DFT results

When Pd vacancy in Pd2Si [P-62m] (site of multiplicity 3 and symmetry m2m, lowest such form found) is calculated with r2SCAN (remark: the crystal distorts easily, so it may depend on the cell), the relaxation volume (108-site supercell) is -6.0 Å³.
When vanadium at the hafnium position in m-HfO2 (energetically preferred configuration in each charge state) is calculated with DD-r2SCAN (remark: not checked against measurements), the relaxation volume (charge 0) is -5.7 Å³.
When lithium at the indium position (Li_In) in c-In2O3 (energetically preferred configuration in each charge state) is calculated with DD-r2SCAN (remark: not checked against measurements), the relaxation volume (charge -2, Fermi level at the valence band top) is 0.5 Å³, the relaxation volume (charge -2, Fermi level at the conduction band bottom) is -10.9 Å³, the slope of the formation energy with tensile biaxial strain in the (001) plane (charge -2, Fermi level at the valence band top, minimum over orientations) is -12 meV/%, the slope of the formation energy with tensile biaxial strain in the (001) plane (charge -2, Fermi level at the valence band top, maximum over orientations) is -3 meV/%, the slope of the formation energy with tensile strain under uniaxial stress along [110] (charge -2, Fermi level at the valence band top, minimum over orientations) is -10 meV/% and the slope of the formation energy with tensile strain under uniaxial stress along [110] (charge -2, Fermi level at the valence band top, maximum over orientations) is 8 meV/%.
When copper at the tantalum position (Cu_Ta) in theta-TaN [P-6m2] is calculated with PBEsol (remark: not checked against measurements), the relaxation volume is -1.6 Å³, the slope of the formation energy with tensile biaxial strain in the (001) plane is -42 meV/% and the slope of the formation energy with tensile strain under uniaxial stress along [100] is -15 meV/%.